DFT results

scalar-relativistic CCSD(T) run on Na + Rh system (two neutral atoms in free space), most stable electronic state found, E = 0 for the dissociated atoms (remark: not checked against measurements; less sure, as one determinant describes the pair poorly) finished: interaction energy at a separation of 0.6 Å = 536.9 eV
scalar-relativistic PBE0 run on Ir + Au system (two neutral atoms in free space), most stable electronic state found, E = 0 for the dissociated atoms (remark: not checked against measurements) finished: interaction energy at a separation of 0.45 Å = 7962.2 eV, interaction energy at a separation of 0.5 Å = 5529.1 eV, interaction energy at a separation of 0.6 Å = 2844.3 eV, interaction energy at a separation of 0.7 Å = 1579.1 eV, interaction energy at a separation of 0.8 Å = 913.5 eV, interaction energy at a separation of 0.9 Å = 544.2 eV
scalar-relativistic LDA run on Cr + Bi system (two neutral atoms in free space), most stable electronic state found, E = 0 for the dissociated atoms (remark: not checked against measurements; lacks spin-orbit coupling, which matters here) finished: interaction energy at a separation of 1.8 Å = 4.525 eV, interaction energy at a separation of 2 Å = -0.004 eV, interaction energy at a separation of 2.2 Å = -1.797 eV, interaction energy at a separation of 2.4 Å = -2.343 eV
scalar-relativistic CCSD(T) run on an isolated pair of neutral Se and Ag atoms, lowest electronic state found, relative to the separate atoms (remark: not checked against measurements) finished: interaction energy at a separation of 1.6 Å = 9.554 eV, interaction energy at a separation of 1.8 Å = 2.286 eV, interaction energy at a separation of 2 Å = -0.712 eV, interaction energy at a separation of 2.2 Å = -1.802 eV
scalar-relativistic PBE0 run on Ar + V system (two neutral atoms in free space), most stable electronic state found, E = 0 for the dissociated atoms (remark: not checked against measurements) finished: interaction energy at a separation of 0.5 Å = 869.2 eV, interaction energy at a separation of 0.6 Å = 517.6 eV, interaction energy at a separation of 0.7 Å = 315.0 eV, interaction energy at a separation of 0.8 Å = 189.5 eV, interaction energy at a separation of 0.9 Å = 118.0 eV, interaction energy at a separation of 1 Å = 78.54 eV
scalar-relativistic LDA run on C + Mo system (two neutral atoms in free space), most stable electronic state found, E = 0 for the dissociated atoms (remark: not checked against measurements) finished: interaction energy at a separation of 1.5 Å = -5.976 eV
scalar-relativistic Hartree-Fock run on Mg + Cd system (two neutral atoms in free space), most stable electronic state found, E = 0 for the dissociated atoms (remark: not checked against measurements) finished: interaction energy at a separation of 0.5 Å = 1112.8 eV, interaction energy at a separation of 0.6 Å = 635.6 eV, interaction energy at a separation of 0.7 Å = 389.1 eV, interaction energy at a separation of 0.8 Å = 250.7 eV, interaction energy at a separation of 0.9 Å = 162.6 eV, interaction energy at a separation of 1 Å = 104.6 eV
scalar-relativistic MP2 run on Co + Ni system (two neutral atoms in free space), most stable electronic state found, E = 0 for the dissociated atoms (remark: not checked against measurements) finished: interaction energy at a separation of 1.8 Å = -1.299 eV, interaction energy at a separation of 2 Å = -1.383 eV
scalar-relativistic MP2 run on O + Ag system (two neutral atoms in free space), most stable electronic state found, E = 0 for the dissociated atoms (remark: not checked against measurements) finished: interaction energy at a separation of 0.2 Å = 7136.6 eV, interaction energy at a separation of 0.25 Å = 4427.6 eV, interaction energy at a separation of 0.3 Å = 2885.7 eV, interaction energy at a separation of 0.35 Å = 1975.4 eV, interaction energy at a separation of 0.4 Å = 1410.9 eV, interaction energy at a separation of 0.45 Å = 1034.0 eV
scalar-relativistic CCSD(T) run on I + Au system (two neutral atoms in free space), most stable electronic state found, E = 0 for the dissociated atoms (remark: not checked against measurements) finished: interaction energy at a separation of 1.6 Å = 22.63 eV, interaction energy at a separation of 1.8 Å = 7.440 eV, interaction energy at a separation of 2 Å = 0.934 eV, interaction energy at a separation of 2.2 Å = -1.650 eV, interaction energy at a separation of 2.4 Å = -2.445 eV
scalar-relativistic MP2 run on an isolated pair of neutral Ne and Ru atoms, lowest electronic state found, relative to the separate atoms (remark: not checked against measurements) finished: interaction energy at a separation of 0.6 Å = 476.3 eV, interaction energy at a separation of 0.7 Å = 273.0 eV, interaction energy at a separation of 0.8 Å = 167.3 eV, interaction energy at a separation of 0.9 Å = 106.6 eV, interaction energy at a separation of 1 Å = 68.91 eV, interaction energy at a separation of 1.1 Å = 44.50 eV
scalar-relativistic LDA run on S + V system (two neutral atoms in free space), most stable electronic state found, E = 0 for the dissociated atoms (remark: not checked against measurements) finished: interaction energy at a separation of 1.1 Å = 38.46 eV, interaction energy at a separation of 1.2 Å = 23.43 eV, interaction energy at a separation of 1.3 Å = 13.19 eV, interaction energy at a separation of 1.4 Å = 6.015 eV, interaction energy at a separation of 1.5 Å = 1.178 eV, interaction energy at a separation of 1.6 Å = -2.005 eV
scalar-relativistic r²SCAN run on Nb + Te system (two neutral atoms in free space), most stable electronic state found, E = 0 for the dissociated atoms (remark: not checked against measurements) finished: interaction energy at a separation of 2.4 Å = -3.759 eV
scalar-relativistic ωB97M-V run on an isolated pair of neutral Zn and In atoms, lowest electronic state found, relative to the separate atoms (remark: not checked against measurements) finished: interaction energy at a separation of 0.3 Å = 9109.9 eV, interaction energy at a separation of 0.35 Å = 6104.7 eV, interaction energy at a separation of 0.4 Å = 4271.7 eV, interaction energy at a separation of 0.45 Å = 3072.3 eV, interaction energy at a separation of 0.5 Å = 2189.1 eV, interaction energy at a separation of 0.6 Å = 1169.1 eV
scalar-relativistic r²SCAN run on N + Te system (two neutral atoms in free space), most stable electronic state found, E = 0 for the dissociated atoms (remark: not checked against measurements) finished: interaction energy at a separation of 0.15 Å = 11834.0 eV, interaction energy at a separation of 0.2 Å = 6848.1 eV, interaction energy at a separation of 0.25 Å = 4238.2 eV, interaction energy at a separation of 0.3 Å = 2786.2 eV, interaction energy at a separation of 0.35 Å = 1937.1 eV, interaction energy at a separation of 0.4 Å = 1402.4 eV
scalar-relativistic LDA run on Cs + Pb system (two neutral atoms in free space), most stable electronic state found, E = 0 for the dissociated atoms (remark: not checked against measurements; lacks spin-orbit coupling, which matters here) finished: interaction energy at a separation of 1.2 Å = 167.6 eV, interaction energy at a separation of 1.3 Å = 113.9 eV, interaction energy at a separation of 1.4 Å = 78.61 eV, interaction energy at a separation of 1.5 Å = 54.79 eV, interaction energy at a separation of 1.6 Å = 38.37 eV, interaction energy at a separation of 1.8 Å = 18.75 eV
scalar-relativistic Hartree-Fock run on an isolated pair of neutral O and Ti atoms, lowest electronic state found, relative to the separate atoms (remark: not checked against measurements) finished: interaction energy at a separation of 0.9 Å = 38.65 eV, interaction energy at a separation of 1 Å = 21.61 eV, interaction energy at a separation of 1.1 Å = 11.46 eV, interaction energy at a separation of 1.2 Å = 5.121 eV, interaction energy at a separation of 1.3 Å = 1.166 eV, interaction energy at a separation of 1.4 Å = -1.140 eV
scalar-relativistic LDA run on Be + Cd system (two neutral atoms in free space), most stable electronic state found, E = 0 for the dissociated atoms (remark: not checked against measurements) finished: interaction energy at a separation of 0.125 Å = 8802.7 eV, interaction energy at a separation of 0.15 Å = 6396.4 eV, interaction energy at a separation of 0.2 Å = 3791.3 eV, interaction energy at a separation of 0.25 Å = 2427.5 eV, interaction energy at a separation of 0.3 Å = 1605.3 eV, interaction energy at a separation of 0.35 Å = 1095.6 eV
scalar-relativistic PBE0 run on Br + Pd system (two neutral atoms in free space), most stable electronic state found, E = 0 for the dissociated atoms (remark: not checked against measurements) finished: interaction energy at a separation of 0.7 Å = 772.2 eV, interaction energy at a separation of 0.8 Å = 476.6 eV, interaction energy at a separation of 0.9 Å = 294.1 eV, interaction energy at a separation of 1 Å = 180.0 eV, interaction energy at a separation of 1.1 Å = 110.9 eV, interaction energy at a separation of 1.2 Å = 68.96 eV
scalar-relativistic r²SCAN run on an isolated pair of neutral V and I atoms, lowest electronic state found, relative to the separate atoms (remark: not checked against measurements; r2SCAN's free V atom has a configuration that isn't the lowest in CCSD(T)) finished: interaction energy at a separation of 1 Å = 176.7 eV, interaction energy at a separation of 1.1 Å = 116.6 eV, interaction energy at a separation of 1.2 Å = 77.10 eV, interaction energy at a separation of 1.3 Å = 51.47 eV, interaction energy at a separation of 1.4 Å = 34.46 eV, interaction energy at a separation of 1.5 Å = 22.59 eV
scalar-relativistic Hartree-Fock run on Nb + Pt system (two neutral atoms in free space), most stable electronic state found, E = 0 for the dissociated atoms (remark: not checked against measurements; lacks spin-orbit coupling, which matters here) finished: interaction energy at a separation of 1.8 Å = 4.285 eV, interaction energy at a separation of 2 Å = 1.011 eV
scalar-relativistic CCSD(T) run on Ir + Hg system (two neutral atoms in free space), most stable electronic state found, E = 0 for the dissociated atoms (remark: not checked against measurements; lacks spin-orbit coupling, which matters here; less sure, as one determinant describes the pair poorly) finished: interaction energy at a separation of 1.3 Å = 94.77 eV, interaction energy at a separation of 2 Å = 4.122 eV
scalar-relativistic MP2 run on Br + W system (two neutral atoms in free space), most stable electronic state found, E = 0 for the dissociated atoms (remark: not checked against measurements; lacks spin-orbit coupling, which matters here) finished: interaction energy at a separation of 1.8 Å = 2.426 eV, interaction energy at a separation of 2 Å = -1.675 eV, interaction energy at a separation of 2.2 Å = -3.300 eV
scalar-relativistic MP2 run on Mg + Rb system (two neutral atoms in free space), most stable electronic state found, E = 0 for the dissociated atoms (remark: not checked against measurements) finished: interaction energy at a separation of 1.3 Å = 34.80 eV, interaction energy at a separation of 1.4 Å = 25.07 eV, interaction energy at a separation of 1.5 Å = 18.25 eV, interaction energy at a separation of 1.6 Å = 13.52 eV, interaction energy at a separation of 1.8 Å = 7.902 eV, interaction energy at a separation of 2 Å = 5.022 eV